Crystal, Case, Method, Remark, Br 3d5/2 binding energy shift relative to Br bonded to H in gas-phase HBr (work function of the adsorbate-free surface added) [eV]
clean Cu(100) surface, "Br atom (bonded to 4 Cu of the surface) of reacted HBr (split into Br (on Cu) and H (on Cu)), areal coverage of 0.99 per square nanometer", PBEsol ΔSCF on r2SCAN+rVV10 geometries, not checked against measurements; other products may be lower, -3.47